PBEsol predicts that Hg3STe2 (P6_3mc, hexagonal) has an elastic stiffness c44 of 11.23 GPa, a VRH Poisson's ratio of 0.370, an aggregate compressional wave velocity VP of 2.814 km/s, a polycrystalline transverse sound velocity of 1.278 km/s and an elastic Debye temperature θD of 136.0 K.
MACE-MPA-0 (machine-learned potential) gives HfV5C3N3 (P3m1, trigonal) an elastic stiffness c44 of 105.3 GPa, a VRH Poisson's ratio of 0.308, an aggregate compressional wave velocity VP of 7.541 km/s, a polycrystalline transverse sound velocity of 3.973 km/s and an elastic Debye temperature θD of 627.4 K.
MACE-MPA-0 (machine-learned potential) predicts that Zr2ZnAl (P4/mmm, tetragonal) has an elastic stiffness c44 of 77.51 GPa, a VRH Poisson's ratio of 0.297, an aggregate compressional wave velocity VP of 5.243 km/s, a polycrystalline transverse sound velocity of 2.817 km/s and an elastic Debye temperature θD of 350.8 K.
PBEsol predicts that IrPdCuGa (F-43m, cubic) has an elastic stiffness c44 of 113.7 GPa, a Drude ħω_p (rms average over x, y and z) of 5.282 eV, a directionally averaged resistivity–mean free path product of 13.24 10⁻¹⁶ Ω m², a VRH Poisson's ratio of 0.353, an aggregate compressional wave velocity VP of 4.840 km/s and a polycrystalline transverse sound velocity of 2.307 km/s.